DFT results

According to HSE06, SrYPtGa (space group Amm2, no. 38) has a transverse speed of sound in a polycrystal of 1.819 km/s and an elastic Debye temperature of 203.3 K.